Computed values

Within DD-PBE0, substitutional Cl at the O site in a-InGaZnO with In:Ga:Zn = 1:3:2 (O site, first coordination shell in the undefected structure: 2 Ga (1.82, 1.88 Å) + 1 Zn (1.94 Å)) (remark: a learned potential made the glass; not checked against measurements; one site in one model) is found to have a ΔE for filling V_O with ½Cl2 (q = 0 → +1, EF = E_CBM, negative if favorable) of -0.82 eV and a ΔE for filling V_O with ½Cl2 (q = +2 → +1, EF = E_CBM, negative if favorable) of -3.16 eV.

F on O's site in amorphous In-Ga oxide (In:Ga = 1:5) (at an O site originally bonded to Ga at 1.85 Å, Ga at 1.90 Å, Ga at 1.91 Å) was studied in HSE06 (relaxed in HSE06) (remark: a learned potential made the glass; not checked against measurements; one site in one model), where its ΔE for filling V_O with ½F2 (q = 0 → +1, EF = E_CBM, negative if favorable) equals -3.62 eV and its ΔE for filling V_O with ½F2 (q = +2 → +1, EF = E_CBM, negative if favorable) equals -4.27 eV.

O-site Cl in amorphous In-Zn mixed oxide ([In]:[Zn] = 1:5) (O site originally coordinated by four Zn atoms at 1.94, 1.94, 2.03 and 2.14 Å) was studied in r2SCAN meta-GGA (remark: a learned potential made the glass; not checked against measurements; one site in one model), where its ΔE for filling V_O with ½Cl2 (q = 0 → +1, EF = E_CBM, negative if favorable) equals -2.84 eV and its ΔE for filling V_O with ½Cl2 (q = +2 → +1, EF = E_CBM, negative if favorable) equals -1.74 eV.

a substitutional chlorine impurity (Cl_O) in amorphous InGaZnO4 prepared by melt quenching at 3 K/ps (O site, original bond lengths Zn–O 2.02 Å, In–O 2.07 Å, Zn–O 2.10 Å, In–O 2.12 Å) was studied in DD-PBE0 (remark: a learned potential made the glass; not checked against measurements; one site in one model; includes a lasting rearrangement of the glass), where its ΔE for filling V_O with ½Cl2 (q = 0 → +1, EF = E_CBM, negative if favorable) equals -1.04 eV and its ΔE for filling V_O with ½Cl2 (q = +2 → +1, EF = E_CBM, negative if favorable) equals -2.26 eV.

Within r2SCAN meta-GGA, substitutional F at the O site in a-InGaZnO with In:Ga:Zn = 5:1:3 (O site, d(O–Zn) = 1.91, 1.98 Å and d(O–In) = 2.29, 2.50 Å in the pristine structure) (remark: a learned potential made the glass; not checked against measurements; one site in one model; includes a lasting rearrangement of the glass) is found to have a ΔE for filling V_O with ½F2 (q = 0 → +1, EF = E_CBM, negative if favorable) of -5.90 eV and a ΔE for filling V_O with ½F2 (q = +2 → +1, EF = E_CBM, negative if favorable) of -4.39 eV.

Within HSE06 hybrid DFT, substitutional F at the O site in a-InGaZnO with In:Ga:Zn = 1:3:6 (local environment of the original O: Zn–O 1.92 and 1.97 Å, Ga–O 2.03 Å, In–O 2.23 Å) (remark: a learned potential made the glass; not checked against measurements; one site in one model; a lower form of another sort isn't counted) is found to have a ΔE for filling V_O with ½F2 (q = 0 → +1, EF = E_CBM, negative if favorable) of -4.02 eV.

Within HISS, O-site N in amorphous In-Ga mixed oxide ([In]:[Ga] = 3:1) (O site originally coordinated by four In atoms at 2.13, 2.21, 2.31 and 2.64 Å) (remark: a learned potential made the glass; not checked against measurements, and a related check on crystals missed; one site in one model) is found to have a ΔE for filling V_O with ½N2 (q = 0 → -1, EF = E_CBM, negative if favorable) of 0.31 eV and a ΔE for filling V_O with ½N2 (q = +2 → -1, EF = E_CBM, negative if favorable) of 1.02 eV.

Within DD-PBE0, O-site N in amorphous In-Ga mixed oxide ([In]:[Ga] = 1:1) (threefold O site in the pristine host, with Ga at 1.83 Å and In at 2.11 and 2.16 Å) (remark: a learned potential made the glass; not checked against measurements, and a related check on crystals missed; one site in one model) is found to have a ΔE for filling V_O with ½N2 (q = 0 → -1, EF = E_CBM, negative if favorable) of -0.50 eV and a ΔE for filling V_O with ½N2 (q = +2 → -1, EF = E_CBM, negative if favorable) of -2.10 eV.

Within DD-PBE0, Cl on O's site in amorphous Ga-Zn oxide (Ga:Zn = 2:1) (at an O site originally bonded to Ga at 1.85 Å, Ga at 2.03 Å, Zn at 2.12 Å, Zn at 2.15 Å) (remark: a learned potential made the glass; not checked against measurements; one site in one model) is found to have a ΔE for filling V_O with ½Cl2 (q = 0 → +1, EF = E_CBM, negative if favorable) of -1.30 eV and a ΔE for filling V_O with ½Cl2 (q = +2 → +1, EF = E_CBM, negative if favorable) of -3.03 eV.

Within HSE06 hybrid DFT, F on O's site in amorphous Ga-Zn oxide (Ga:Zn = 1:5) (mean over 5 sites with 4 Zn around the replaced O) (remark: a learned potential made the glass; not checked against measurements) is found to have a ΔE for filling V_O with ½F2 (q = 0 → +1, EF = E_CBM, negative if favorable) of -3.80 eV and a ΔE for filling V_O with ½F2 (q = +2 → +1, EF = E_CBM, negative if favorable) of -4.85 eV.

F on O's site in amorphous In-Ga-Zn oxide (In:Ga:Zn = 5:1:6) (at an O site originally bonded to In at 2.03 Å, Zn at 2.05 Å, In at 2.09 Å, Zn at 2.44 Å) was studied in HSE06 (relaxed in HSE06) (remark: a learned potential made the glass; not checked against measurements; one site in one model), where its ΔE for filling V_O with ½F2 (q = 0 → +1, EF = E_CBM, negative if favorable) equals -3.87 eV and its ΔE for filling V_O with ½F2 (q = +2 → +1, EF = E_CBM, negative if favorable) equals -4.20 eV.

O-site N in amorphous In-Ga mixed oxide ([In]:[Ga] = 2:1) (threefold O site in the pristine host, with Ga at 1.83 Å and In at 2.03 and 2.11 Å) was studied in HSE06 hybrid DFT (remark: a learned potential made the glass; not checked against measurements, and a related check on crystals missed; one site in one model), where its ΔE for filling V_O with ½N2 (q = 0 → -1, EF = E_CBM, negative if favorable) equals 0.88 eV and its ΔE for filling V_O with ½N2 (q = +2 → -1, EF = E_CBM, negative if favorable) equals 1.26 eV.

O-site N in amorphous In-Ga mixed oxide ([In]:[Ga] = 1:2) (at an O site with original Ga–O bond lengths of 1.86, 1.87 and 2.06 Å) was studied in HSE06 (relaxed in HSE06) (remark: a learned potential made the glass; not checked against measurements, and a related check on crystals missed; one site in one model), where its ΔE for filling V_O with ½N2 (q = 0 → -1, EF = E_CBM, negative if favorable) equals -0.19 eV and its ΔE for filling V_O with ½N2 (q = +2 → -1, EF = E_CBM, negative if favorable) equals 0.07 eV.

substitutional F at the O site in a-InGaZnO with In:Ga:Zn = 3:2:1 (original local environment of the O site: 1 Ga at 1.91 Å, 2 In at 2.17 and 2.21 Å, 1 Zn at 2.24 Å) was studied in DD-PBE0 (remark: a learned potential made the glass; not checked against measurements; one site in one model), where its ΔE for filling V_O with ½F2 (q = 0 → +1, EF = E_CBM, negative if favorable) equals -4.57 eV and its ΔE for filling V_O with ½F2 (q = +2 → +1, EF = E_CBM, negative if favorable) equals -4.47 eV.

Within HSE06 (relaxed in HSE06), substitutional N at the O site in a-InGaZnO with In:Ga:Zn = 10:1:1 (O site originally coordinated by four In atoms at 2.15, 2.15, 2.21 and 2.21 Å) (remark: a learned potential made the glass; not checked against measurements, and a related check on crystals missed; one site in one model) is found to have a ΔE for filling V_O with ½N2 (q = 0 → -1, EF = E_CBM, negative if favorable) of 0.14 eV and a ΔE for filling V_O with ½N2 (q = +2 → -1, EF = E_CBM, negative if favorable) of -0.22 eV.

O-site Cl in amorphous Ga-Zn mixed oxide ([Ga]:[Zn] = 5:1) (at an O site with original Ga–O bond lengths of 1.87, 1.93 and 1.95 Å) was studied in HSE06 hybrid DFT (remark: a learned potential made the glass; not checked against measurements; one site in one model; includes a lasting rearrangement of the glass), where its ΔE for filling V_O with ½Cl2 (q = 0 → +1, EF = E_CBM, negative if favorable) equals -0.85 eV and its ΔE for filling V_O with ½Cl2 (q = +2 → +1, EF = E_CBM, negative if favorable) equals -1.63 eV.

Within r2SCAN meta-GGA, N on O's site in amorphous In-Ga-Zn oxide (In:Ga:Zn = 3:1:1) (at an O site originally bonded to Zn at 2.00 Å, Zn at 2.06 Å, In at 2.12 Å, In at 2.21 Å) (remark: a learned potential made the glass; not checked against measurements, and a related check on crystals missed; one site in one model) is found to have a ΔE for filling V_O with ½N2 (q = 0 → -1, EF = E_CBM, negative if favorable) of 0.38 eV and a ΔE for filling V_O with ½N2 (q = +2 → -1, EF = E_CBM, negative if favorable) of 1.17 eV.

Within HISS, substitutional N at the O site in a-InGaZnO with In:Ga:Zn = 2:1:2 (O site, d(O–Zn) = 1.93, 1.93 Å and d(O–In) = 2.16, 2.22 Å in the pristine structure) (remark: a learned potential made the glass; not checked against measurements, and a related check on crystals missed; one site in one model) is found to have a ΔE for filling V_O with ½N2 (q = 0 → -1, EF = E_CBM, negative if favorable) of -0.66 eV and a ΔE for filling V_O with ½N2 (q = +2 → -1, EF = E_CBM, negative if favorable) of -1.82 eV.

N on O's site in amorphous In-Ga-Zn oxide (In:Ga:Zn = 4:2:3) (at an O site originally bonded to Ga at 1.82 Å, Zn at 1.97 Å, Zn at 2.02 Å, In at 2.26 Å) was studied in HSE06 (relaxed in HSE06) (remark: a learned potential made the glass; not checked against measurements, and a related check on crystals missed; one site in one model), where its ΔE for filling V_O with ½N2 (q = 0 → -1, EF = E_CBM, negative if favorable) equals 0.48 eV and its ΔE for filling V_O with ½N2 (q = +2 → -1, EF = E_CBM, negative if favorable) equals 0.82 eV.

Within HISS, substitutional N at the O site in a-InGaZnO with In:Ga:Zn = 1:4:1 (site: O, original first shell: 3 Ga at 1.82/2.03/2.18 Å + 1 In at 2.34 Å) (remark: a learned potential made the glass; not checked against measurements, and a related check on crystals missed; one site in one model) is found to have a ΔE for filling V_O with ½N2 (q = 0 → -1, EF = E_CBM, negative if favorable) of -1.25 eV and a ΔE for filling V_O with ½N2 (q = +2 → -1, EF = E_CBM, negative if favorable) of -2.57 eV.

Within HISS, substitutional F at the O site in a-InGaZnO with In:Ga:Zn = 2:1:3 (O site originally coordinated by three In (2.05, 2.28, 2.29 Å) and one Zn (2.16 Å)) (remark: a learned potential made the glass; not checked against measurements; one site in one model) is found to have a ΔE for filling V_O with ½F2 (q = 0 → +1, EF = E_CBM, negative if favorable) of -4.62 eV and a ΔE for filling V_O with ½F2 (q = +2 → +1, EF = E_CBM, negative if favorable) of -4.56 eV.

O-site N in amorphous In-Zn mixed oxide ([In]:[Zn] = 5:1) (at an O site originally bonded to Zn at 2.04 Å, In at 2.27 Å, In at 2.32 Å, In at 2.43 Å, In at 2.53 Å) was studied in HISS (remark: a learned potential made the glass; not checked against measurements, and a related check on crystals missed; one site in one model), where its ΔE for filling V_O with ½N2 (q = +2 → -1, EF = E_CBM, negative if favorable) equals 0.58 eV.

the fluorine-on-oxygen substitutional defect in Ga2O3 (amorphous) (at an O site with original Ga–O bond lengths of 1.83, 1.90 and 1.93 Å) was studied in r2SCAN meta-GGA (remark: a learned potential made the glass; not checked against measurements; one site in one model), where its ΔE for filling V_O with ½F2 (q = 0 → +1, EF = E_CBM, negative if favorable) equals -4.11 eV and its ΔE for filling V_O with ½F2 (q = +2 → +1, EF = E_CBM, negative if favorable) equals -5.63 eV.

the nitrogen-on-oxygen substitutional defect in In2O3 (amorphous) (O site originally coordinated by four In atoms at 2.12, 2.15, 2.17 and 2.47 Å) was studied in HISS (remark: a learned potential made the glass; not checked against measurements, and a related check on crystals missed; one site in one model), where its ΔE for filling V_O with ½N2 (q = 0 → -1, EF = E_CBM, negative if favorable) equals 0.34 eV and its ΔE for filling V_O with ½N2 (q = +2 → -1, EF = E_CBM, negative if favorable) equals 0.52 eV.

O-site F in amorphous In-Zn mixed oxide ([In]:[Zn] = 1:3) (local environment of the original O: three In–O bonds (2.08, 2.11, 2.35 Å), one Zn–O bond (2.15 Å)) was studied in HSE06 hybrid DFT (remark: a learned potential made the glass; not checked against measurements; one site in one model), where its ΔE for filling V_O with ½F2 (q = 0 → +1, EF = E_CBM, negative if favorable) equals -3.98 eV and its ΔE for filling V_O with ½F2 (q = +2 → +1, EF = E_CBM, negative if favorable) equals -3.48 eV.

substitutional F at the O site in a-InGaZnO with In:Ga:Zn = 3:1:2 (O site, d(O–Zn) = 1.96, 2.05 Å and d(O–In) = 2.11, 2.31 Å in the pristine structure) was studied in HSE06 (relaxed in HSE06) (remark: a learned potential made the glass; not checked against measurements; one site in one model), where its ΔE for filling V_O with ½F2 (q = 0 → +1, EF = E_CBM, negative if favorable) equals -4.74 eV and its ΔE for filling V_O with ½F2 (q = +2 → +1, EF = E_CBM, negative if favorable) equals -4.20 eV.

Within DD-PBE0, O-site Cl in amorphous In-Zn mixed oxide ([In]:[Zn] = 1:1) (O site originally coordinated by Zn (1.93 Å) and three In (2.11, 2.13 and 2.62 Å)) (remark: a learned potential made the glass; not checked against measurements; one site in one model; includes a lasting rearrangement of the glass) is found to have a ΔE for filling V_O with ½Cl2 (q = 0 → +1, EF = E_CBM, negative if favorable) of -2.24 eV and a ΔE for filling V_O with ½Cl2 (q = +2 → +1, EF = E_CBM, negative if favorable) of -2.81 eV.

Within HSE06 (relaxed in HSE06), Cl on O's site in amorphous Ga-Zn oxide (Ga:Zn = 1:1) (at an O site originally bonded to Ga at 1.83 Å, Ga at 1.84 Å, Zn at 1.98 Å) (remark: a learned potential made the glass; not checked against measurements; one site in one model) is found to have a ΔE for filling V_O with ½Cl2 (q = 0 → +1, EF = E_CBM, negative if favorable) of -1.16 eV and a ΔE for filling V_O with ½Cl2 (q = +2 → +1, EF = E_CBM, negative if favorable) of -3.17 eV.